First-principles data

* InGaTe (P3m1, #156), [0001] axis strained uniaxially by +2%: r²SCAN (remark: without LO-TO splitting) highest optical phonon frequency at Γ 136 cm-1
* TiIr (Cmcm, #63): MACE-MPA-0 (machine-learned potential) softest optical mode frequency at q = 0 (negative if unstable) 76.98 cm-1
* V4C2AsSe (P-6m2, #187): PET-MAD-S 1.6 (machine-learned potential) volume 12.0 Å3/atom
* Ti6RuTe2 (P-62m, #189): PBEsol elastic stiffness coefficient c33 199.9 GPa, elastic stiffness coefficient c44 74.59 GPa, Poisson's ratio from the Hill-averaged bulk and shear moduli 0.306, longitudinal sound speed in the polycrystalline material 5.614 km/s, aggregate shear-wave velocity V_S 2.966 km/s, elastic Debye temperature θ_D 381.6 K
* BaRh2Sn (R-3m, #166): PBEsol volume 24.5 Å3/atom
* ordered Sn0.375Si0.625 (R3m, #160), in the unit cell of Ge3Si5: LDA electronic density of states near the Fermi level (within about 0.2 eV) 0.217 states/eV per atom
* Ti3Ir2NiSi3 (P-62m): optPBE-vdW formation energy -0.72 eV per atom
* LiNbPtCd (F-43m): LDA (remark: without LO-TO splitting) highest optical phonon frequency at Γ 416 cm-1